r2SCAN gives Ti₂GaAl [P4/mmm] (slab: large) (remark: −0.15 eV on another face) an adsorption energy of Cl less that of OH by r2SCAN of -0.44 eV. r2SCAN predicts that Mg₂Cu [Fddd] (slab: large) (remark: −0.15 eV and −0.48 eV on other faces) has an adsorption energy of Cl less that of OH by r2SCAN of -0.17 eV.